First-principles data

Compound & System & Method & Remark & Result \\
\hline
HfF4(-111) & reaction Hf(NMe2)* + 3 F* → Hf vacancy + HfF3(NMe2)(g) at a top Hf atom (originally bonded to 6 F), 1.78 nm² cell & r²SCAN+rVV10 & not checked against measurements & etch product desorption energy 3.32 eV \\
lone Ag adatom at a square-microfaceted A step on Ti(0001) & - & transition-state theory on PBEsol & the same calculation in r2SCAN+rVV10 missed its lab check on barriers & hop frequency per pathway for crossing the descending step at 25 °C 18 s⁻¹; hop frequency per pathway for crossing the descending step at 100 °C 2700 s⁻¹; hop frequency per pathway for crossing the descending step at 250 °C 820000 s⁻¹; hop frequency per pathway for crossing the descending step at 400 °C 1.9e+07 s⁻¹ \\
the reaction AlH(CH3)Cl* → Al(CH3)Cl* + H* on Al-terminated NiAl(100) & - & rev-vdW-DF2 & this method puts whole depositions too far uphill & ΔE of reaction with adsorbates at infinite separation 0.00 eV \\
aqueous deprotonation step [Mg(C$_2$H$_5$O$_7$P$_2$)(H$_2$O)$_4$]⁻ → [Mg(C$_2$H$_4$O$_7$P$_2$)(H$_2$O)$_4$]²⁻ + H⁺ & ligand, in any protonation state: 1-hydroxyethane-1,1-diphosphonate & LC-ωPBE-D3(BJ)/SMD//B3LYP-D4 with no outer waters and a literature proton hydration energy & the same calculation in ωB97M-V/SMD missed its lab check; the method's mean absolute error on like measurements is 4.1 log units & pK_a at 25 °C 12.0 \\